DFT results

* KPtO6I (P312): LDA bulk modulus 64 GPa
* tetragonal MgSr2Zn (P4/mmm, No. 123): PBEsol bulk modulus 24 GPa
* CsCl-type MgLa: r²SCAN bulk modulus 34 GPa
* Sc3SbBi2 (P-3m1): MACE-MPA-0 (machine-learned potential) bulk modulus 62 GPa